DFT results

DFT-PBEsol gives a neutral vacant Mg site (site 1 of 2) in Mg<sub>3</sub>Ga [R-3m] (32 atoms/cell) an electronic density of states near the Fermi level (within about 0.4 eV) of 0.381 states/eV per atom.

rSCAN predicts that a neutral Sc antisite on the Al site in L12 scandium trialuminide (32-atom host supercell, Sc-rich regime) (remark: doubtful: it includes the strain energy of another functional's geometry) has an energy of formation of 0.1 eV.